DFT results

DFT (r2SCAN) gives silver monofluorophosphate (Ag2PO3F) (C2/c, #15) a net magnetic moment μ of 0.00 μB per atom. DFT (r2SCAN) gives strontium indium sulfide (SrIn2S4) (Fddd, #70) a net magnetic moment μ of 0.00 μB per atom. r2SCAN+U gives AgBa4Mo5O20 (I4_1/a, #88) (remark: the magnetic order is undecided) a net magnetic moment μ of 0.03 μB per atom. DFT (r2SCAN) predicts that As28KSc29Te14Zr6 (P-3, #147) has a net magnetic moment μ of 0.00 μB per atom. r2SCAN+rVV10 predicts that Ag2Mg7SnTe10 (P2, #3) has a net magnetic moment μ of 0.00 μB per atom. DFT (r2SCAN) predicts that As2O5Si (Cmc2_1, #36) has a net magnetic moment μ of 0.00 μB per atom. r2SCAN+rVV10 gives In3Ni6RbSb2 (P-3m1, #164) a net magnetic moment μ of 0.00 μB per atom. DFT (r2SCAN) gives Ge16Rh6Ru25Ti17 (I-43m, #217) (remark: the magnetic order is undecided) a net magnetic moment μ of 0.03 μB per atom. DFT (r2SCAN) predicts that Mg4Mo3O12Ti (Cm, #8) has a net magnetic moment μ of 0.00 μB per atom. DFT (r2SCAN) gives RhTi3V4S14 (P1) (remark: the magnetic order is undecided) a net magnetic moment μ of 0.32 μB per atom. HSE06+D3 predicts that H6Si2C2O3 (P321) has a net magnetic moment μ of 0.00 μB per atom. DFT (r2SCAN) predicts that C3Hf2N2TiZr2 (P-6m2, #187) has a net magnetic moment μ of 0.00 μB per atom. hybrid DFT (HSE06) predicts that monoclinic Y2O3 (C2/m) has a net magnetic moment μ of 0.00 μB per atom. DFT (r2SCAN) predicts that Lu3O6Y (Ia-3, #206) has a net magnetic moment μ of 0.00 μB per atom. DFT (r2SCAN) gives Ir15O2 (P-3, #147) a net magnetic moment μ of 0.00 μB per atom. hybrid DFT (HSE06) predicts that wurtz-stannite Ag2CdS4Si has a net magnetic moment μ of 0.00 μB per atom. r2SCAN+rVV10 gives In2S6Ta3 (P-62m, #189) a net magnetic moment μ of 0.00 μB per atom. r2SCANh predicts that BiCa7Ga16S16Se16 (P2, #3) (remark: the magnetic order is undecided) has a net magnetic moment μ of 0.02 μB per atom. DFT (r2SCAN) gives Ru8Sn5Ta3 (Cm, #8) a net magnetic moment μ of 0.00 μB per atom. r2SCAN+rVV10 gives Be3HgTe4 (Pmn2_1, #31) a net magnetic moment μ of 0.00 μB per atom. DFT (r2SCAN) gives CoZn (P4/mmm) a net magnetic moment μ of 0.00 μB per atom. DFT (r2SCAN) gives Nb3C2 (Fddd) a net magnetic moment μ of 0.00 μB per atom. hybrid DFT (HSE06) gives BiGe3O32RhSn11 (Fmm2, #42) a net magnetic moment μ of 0.00 μB per atom. DFT (r2SCAN) predicts that Ti3PtCuAl10 (P4/mmm) has a net magnetic moment μ of 0.00 μB per atom. DFT (r2SCAN) gives NaHg11Zn5RuO18 (P1) (remark: the magnetic order is undecided) a net magnetic moment μ of 0.03 μB per atom. DFT (r2SCAN) gives AlC3Ta2Ti2 (P6_3mc, #186) a net magnetic moment μ of 0.00 μB per atom. r2SCAN+rVV10 gives LiBaGa2AlN4 (P42/m) a net magnetic moment μ of 0.00 μB per atom. DFT (r2SCAN) gives C3V2W (Immm, #71) a net magnetic moment μ of 0.00 μB per atom. DFT (r2SCAN) predicts that Cu2O4TiZn (P2/m, #10) has a net magnetic moment μ of 0.00 μB per atom. DFT (r2SCAN) predicts that BaSc2O (P-4m2) has a net magnetic moment μ of 0.00 μB per atom. DFT (r2SCAN) gives AcPd2 (Cmcm, #63) a net magnetic moment μ of 0.00 μB per atom. DFT (r2SCAN) predicts that MgRhSn2 (Pnma, #62) has a net magnetic moment μ of 0.00 μB per atom.